According to SevenNet-0+D3(BJ) (machine-learned potential), Al3GaB2P6 (Pm) has an energy of formation of -0.32 eV/atom.
According to PBEsol, Ge2N2O (Cmc21) has an energy of formation of -0.60 eV/atom.
According to rVV10, SnGe3O4 (I4mm) has an energy of formation of -1.27 eV/atom.
According to LDA, SnGeBi4Te8 (C2/m) (remark: doubtful: it includes the strain energy of another functional's geometry) has an energy of formation of -0.19 eV/atom.
At the SevenNet-l3i5 (machine-learned potential) level, HfPtS2Te2 (Pm) (remark: doubtful: it includes the strain energy of another functional's geometry) shows an energy of formation of -0.71 eV/atom.
According to PET-OMat-S+D3(BJ) (machine-learned potential), AlIn2GaAs3P (Cm) has an energy of formation of -0.26 eV/atom.
According to r2SCAN, TiNbCu2 (P2/m) (remark: doubtful: it includes the strain energy of another functional's geometry) has an energy of formation of 0.03 eV/atom.
At the PBEsol level, LiAuSn2 (P-3m1) shows an energy of formation of -0.32 eV/atom.
According to PBE+D3(BJ), an atomically thin sheet of 1T-tantalum disulfide (1 layer) has an energy of formation of -1.04 eV/atom.
At the PBEsol level, Ca3H2I4 (I4/mmm) shows an energy of formation of -1.22 eV/atom.
At the LAK level, an atomically thin sheet of HfSnS2SeTe (remark: doubtful: it includes the strain energy of another functional's geometry) shows an energy of formation of -0.83 eV/atom.
At the r2SCAN level, monoclinic indium tantalate shows an energy of formation of -2.66 eV/atom.